Computed values

harmonic transition-state theory on RPBE//rev-vdW-DF2 gives the reaction Ru(C2H5)Cp(CO)2* → Ru(C2H4)Cp(CO)2* + H* on Ru(0001) precovered with 3.8 NH per nm² (1.59 nm² of surface per periodic cell) (remark: may be too fast, as any rise to the separated fragments isn't counted; the reactant is unbound in this method, so this means little) a log10(k_f/s⁻¹) at 200 °C of 3.1, a log10(k_f/s⁻¹) at 300 °C of 4.8 and a log10(k_f/s⁻¹) at 400 °C of 6.1.